Computed values

Formula, Symmetry, Theory, Remark, ΔH_mix relative to In₂Si₂O₇ (Fd-3m) and Sc₂Si₂O₇ (Fd-3m) [meV atom⁻¹]
ScIn3Si4O14, R-3m, rSCAN, doubtful: the cell and its end members may not have kept one structure, 7.198
ScInSi2O7, Imma, DFT-PBEsol, doubtful: the cell and its end members may not have kept one structure, 12.29